First-principles data

Calculations on C bound to a monovacancy in titanium (P63/mmc) (C with 6 neighboring Ti, incl. vacancy formation, μ_C from diamond) with RPBE on rescaled r2SCAN geometries (remark: not checked against measurements; a site further from the vacancy may bind it more) yield a solution energy without ZPE correction of 0.37 eV.
With r2SCAN+rVV10 on rescaled r2SCAN geometries, we obtain for O trapped at a vacancy of Ta in TaN (P-6m2) (O next to 2 Ta and 4 N, including the vacancy's formation, O taken from O2 gas, removed Ta referred to the pure element) (remark: not checked against measurements) a solution energy without ZPE correction of 2.78 eV and a heat of solution with the ZPE correction calculated in r2SCAN of 2.85 eV.
Calculations on one H2 molecule in non-crystalline HfSiO4 (at the minimum-energy site of one simulation cell, centre 2.73 Å from the closest atom of the guest-free glass, closest contact H···O = 2.54 Å) with r2SCAN+rVV10 (remark: not checked against measurements; a learned potential made the glass) yield a ΔE_sol (free gas → dissolved state, negative if exothermic) of -0.21 eV and a vibrational zero-point contribution to the solution energy E_sol of 0.08 eV.
With RPBE on r2SCAN geometries, we obtain for Sn_i in amorphous W4N (relaxed from the largest voids, site-averaged) (remark: not checked against measurements; a learned potential made the glass) an incorporation energy with respect to bulk Sn of 2.12 eV.
Calculations on one Cl2 molecule in amorphous SiO2 (at one cell's lowest site, centred 3.02 Å from the nearest atom of the undisturbed glass, closest contact Cl to O 2.52 Å) with r2SCAN+rVV10 (remark: not checked against measurements; a learned potential made the glass) yield a ΔE_sol (free gas → dissolved state, negative if exothermic) of -0.36 eV and a vibrational zero-point contribution to the solution energy E_sol of 0.03 eV.
With PBEsol on rescaled r2SCAN geometries, we obtain for interstitial C in titanium monosilicide (Pnma) (most stable site, C taken from diamond) (remark: not checked against measurements) a solution energy without ZPE correction of 1.56 eV.
Calculations on interstitial O in cobalt (P63/mmc) (FM, ground-state site, O–Co CN = 6, μ_O from H2O less the released H2) with r2SCAN on rescaled RPBE geometries (remark: the same calculation in RPBE missed its lab check on heats of solution; this functional tends to overestimate metals' moments) yield a solution energy without ZPE correction of 2.15 eV and a solution energy including RPBE zero-point energy of 1.92 eV.
Calculations on an extra Ir atom in hydrogenated amorphous silicon carbonitride (SiCN:H) with 39% H (charge +3, Fermi level at mid-gap, mean over cells' lowest sites) with DFT (r2SCAN) (remark: not checked against measurements; the glass is a bond-switching model; the glass settled further in some cells) yield an incorporation energy with respect to bulk Ir of 7.24 eV and an E_sol vs. isolated Ir atom of 0.13 eV.